HSE06 ΔSCF on r2SCAN+rVV10 geometries gives a Si atom (in C4H13N2Si; bonded to H and 2 N, and to O of the surface) of the adsorbed product of the step O-H* + SiH(NMe2)3 → O-SiH(NMe2)2* + HNMe2 on α-cristobalite SiO2(101) with 4.9 single silanols per nm² (coverage 0.61 per nm²) (remark: its lab check passed, but had no case like this; the product may have lower forms) a core-level Si 2p3/2 binding energy (from the vacuum level of the adsorbate-free surface, calibrated to one measured line) of 107.34 eV and a core-level Si 2p3/2 binding-energy shift (relative to the substrate's own line) of -1.35 eV.
PBEsol ΔSCF on r2SCAN+rVV10 geometries gives a Si atom (bonded to 3 H and N) of intact adsorbed SiH3(NiPr2) on bare Si(100) slab with p(2×2) dimer buckling (adsorbed at an areal density of 0.85/nm²) (remark: its lab check passed, but had no case like this; at best metastable, as a reacted form is lower) a core-level Si 2p3/2 binding energy (from the vacuum level of the adsorbate-free surface, calibrated to one measured line) of 106.25 eV and a core-level Si 2p3/2 binding-energy shift (relative to the substrate's own line) of 1.91 eV.
r2SCAN ΔSCF on r2SCAN+rVV10 geometries gives a surface Si atom (bonded to 3 N, and to C of the adsorbate; 0.3 Å below the adsorbate-free surface's top heavy atom; one of 2 alike) beside intact adsorbed aniline on pristine β-Si3N4(0001) (adsorbed at an areal density of 0.67/nm²) (remark: its lab check passed, but had no case like this; the surface is metastable, as it has a lower form) a core-level Si 2p3/2 binding energy (from the vacuum level of the adsorbate-free surface, calibrated to one measured line) of 106.92 eV, a core-level Si 2p3/2 binding-energy shift (relative to the substrate's own line) of 0.11 eV, an initial-state part of the Si 2p3/2 shift (relative to the substrate's own line) of 0.14 eV and a final-state (screening) part of the Si 2p3/2 shift (relative to the substrate's own line) of -0.03 eV.
PBEsol ΔSCF on r2SCAN+rVV10 geometries gives a surface Si atom (bonded to 3 Co and 2 Si, and to Cl of the adsorbate; level with the adsorbate-free surface's top heavy atom; one of 2 alike) beside reacted SiCl4 (split into Cl2Si (on Co) and 2 × Cl (on Co and Si)) on bare CoSi2(111), ending in a Si-Co-Si trilayer (coverage 0.91 per nm²) (remark: its lab check passed, but had no case like this; other products may be lower) a core-level Si 2p3/2 binding energy (from the Fermi level, calibrated to one measured line) of 99.83 eV and a core-level Si 2p3/2 binding-energy shift (relative to the substrate's own line) of 0.26 eV.
PBEsol ΔSCF on r2SCAN+rVV10 geometries gives a surface Si atom (bonded to 4 Ni and Si, and to Si of the adsorbate; 0.1 Å above the adsorbate-free surface's top heavy atom) beside intact adsorbed SiCl4 on clean (010)-oriented NiSi surface (Pnma convention, b shorter than a and c) (adsorbed at an areal density of 0.89/nm²) (remark: its lab check passed, but had no case like this; the thin slab distorts; the surface is metastable, as it has a lower form; at best metastable, as a reacted form is lower) a core-level Si 2p3/2 binding energy (from the Fermi level, calibrated to one measured line) of 99.49 eV and a core-level Si 2p3/2 binding-energy shift (relative to the substrate's own line) of -0.27 eV.